DFT results

Y$_9$In$_3$O$_2$ in P$\bar{3}$m1, no. 164, neutral vacant oxygen site, 28-atom cell, from the pure elements by SevenNet-0 (machine-learned potential) → defect formation energy 6.37 eV
UPdCu$_4$ in F$\bar{4}$3m, no. 216, neutral vacant palladium site, 24-atom cell, from the pure elements by r2SCAN → defect formation energy 2.78 eV
SnSi$_4$C$_2$Ge$_3$ in Cm, no. 8, neutral germanium on the carbon site, 30-atom cell, from the pure elements by PBEsol → defect formation energy -0.43 eV
AgCu$_3$In in P$\bar{1}$, no. 2, neutral vacant copper site (site 1 of 4), 30-atom cell, from the pure elements by MACE-MPA-0 (machine-learned potential) → defect formation energy 0.61 eV
LiAgCl2 in P-4m2, neutral Cl vacancy, 32-atom cell, from the pure elements by PBEsol → defect formation energy 3.27 eV
Mg$_3$Ag$_7$Ga$_2$ in I4/mmm, no. 139, neutral vacant magnesium site (14-fold site), 24-atom cell, from the pure elements by BLYP (remark: doubtful: it includes the strain energy of another functional's geometry) → defect formation energy 0.59 eV
In$_3$AlN$_4$ in Pmn2$_1$, no. 31, neutral indium on the aluminum site, 32-atom cell, from the pure elements by MACE-MPA-0 (machine-learned potential) → defect formation energy 2.54 eV
Sc$_3$Ag$_4$Ge$_2$ in P31m, no. 157, neutral vacant silver site (12-fold site), 27-atom cell, from the pure elements by r2SCAN+SOC (remark: doubtful: it includes the strain energy of another functional's geometry) → defect formation energy 0.38 eV